Calculated properties

compound  symmetry  method  min. optical phonon freq. at Γ (imag. as negative) [cm^-1]
potassium telluride (K2Te)  Cmcm  DFT-PBEsol  -61.46
SrAg4Sb2  R-3m  PET-OMat-S (machine-learned potential)  43.60